Calculated properties

With HSE06, we obtain for Hf3Al2B4 in R32 (remark: doubtful: the cell and its end members may not have kept one structure) a ΔH_mix relative to HfB2 (P6/mmm) and HfAl2 (P6/mmm) of 284.1 meV per atom. With PBEsol, we obtain for the hafnium aluminum boride Hf3Al4B2 in R32, #155 (remark: doubtful: the cell and its end members may not have kept one structure) a ΔH_mix relative to HfB2 (P6/mmm) and HfAl2 (P6/mmm) of 364.6 meV per atom.